Computed values

When Al–Ga co-doped polar o-phase ZrO$_{2}$ (Pca2_1) with Al on 3.12% and Ga on 3.12% of cation sites, compensated by vacancies on 1.56% of O sites (fully relaxed, single Zr$_{30}$AlGaO$_{63}$ SQS) is calculated with PBEsol (remark: not checked against measurements), the ε$_{∞}$ (mean) is 5.41.